Computed values

Compound & Space group & Case & Functional & Remark & Result \\
\hline
tetragonal WSi$_{2}$ & I4/mmm & C11b structure, uniaxial compression along [110], all other stress components relaxed & r²SCAN & - & smallest eigenvalue ρv² of the acoustic tensor under 10% compressive strain 142.4 GPa; smallest eigenvalue ρv² of the acoustic tensor under 14% compressive strain 112.5 GPa \\
cubic NiAl & Pm$\bar{3}$m & strained along the (111) plane normal, no lateral cell relaxation & r²SCAN & - & minimum eigenvalue of the acoustic tensor at 12% tensile strain 19.7 GPa \\
monoclinic Ga$_{2}$O$_{3}$ & C2/m & β-Ga2O3 structure, b < c < a, β = 104°, (001)[010] shear, other stress components relaxed & r²SCAN & - & stiffness of the softest long-wavelength acoustic mode at a shear strain of 8.8% 17.6 GPa \\
cubic CoSi$_{2}$ & Fm$\bar{3}$m & fluorite-type structure, in uniaxial strain normal to (111), lateral lattice held & r²SCAN & past the first instability in r2SCAN & minimum eigenvalue of the acoustic tensor at 27% tensile strain 34.2 GPa; minimum eigenvalue of the acoustic tensor at 30% tensile strain 25.6 GPa \\
cubic Ta & Im$\bar{3}$m & tensile loading in the [100] direction, uniaxial stress state & r²SCAN & - & minimum eigenvalue of the acoustic tensor at 15% tensile strain 13.2 GPa \\
cubic W & Im$\bar{3}$m & pulled along [100] under a steady isostatic pressure of 4 GPa, otherwise free to deform, stress and strain zeroed after pressurization & r²SCAN & - & minimum eigenvalue of the acoustic tensor at 12.5% tensile strain 32.2 GPa \\
cubic Si & Fd$\bar{3}$m & pulled along [100] under a steady isostatic pressure of 8 GPa, otherwise free to deform, stress and strain zeroed after pressurization & r²SCAN & past the first instability in r2SCAN & minimum eigenvalue of the acoustic tensor at 22.5% tensile strain -5.4 GPa \\
rhombohedral Al$_{2}$O$_{3}$ & R$\bar{3}$c & α-Al2O3 structure type, subjected to tensile hydrostatic stress & r²SCAN & past the first instability in r2SCAN & stiffness of the softest long-wavelength acoustic mode at 10% mean linear strain -12.1 GPa \\
NiSi & Pnma & MnP-type structure, axes b < a < c, in uniaxial strain normal to (100), lateral lattice held & r²SCAN & - & minimum eigenvalue of the acoustic tensor at 18% tensile strain 10.3 GPa \\
TiN & Fm-3m & in compression along [110], other stresses relaxed & r²SCAN & - & smallest eigenvalue ρv² of the acoustic tensor under 14% compressive strain 91.7 GPa; smallest eigenvalue ρv² of the acoustic tensor under 18% compressive strain 61.6 GPa \\
cubic Al & Fm$\bar{3}$m & under hydrostatic tension & r²SCAN & - & stiffness of the softest long-wavelength acoustic mode at 10% mean linear strain 4.6 GPa \\
cubic Mo & Im$\bar{3}$m & pulled along [100] under a steady isostatic pressure of 4 GPa, otherwise free to deform, stress and strain zeroed after pressurization & r²SCAN & - & minimum eigenvalue of the acoustic tensor at 12.5% tensile strain 9.5 GPa \\